First-principles data

crystal  space group  theory  remark  result
ZnTiZr  I4mm  PET-OMat-S (machine-learned potential)  without LO-TO splitting  highest zone-center phonon 242 cm-1
YIn2GaN4  P-42m  r2SCAN meta-GGA  -  density 6.129 g/cm³; mean distance to the nearest neighbour 2.065 Å; lattice constant a 4.972 Å; lattice constant c 4.869 Å; mean distance from the Ga site to its 4 nearest neighbours 1.989 Å
ordered In0.25Ga0.25Al0.5Sb  C2/m  GGA-PBEsol  -  calculated band gap 0.00 eV
CaLi4Sb2  R-3m  r²SCAN+rVV10  -  electron effective mass 0.37 m_e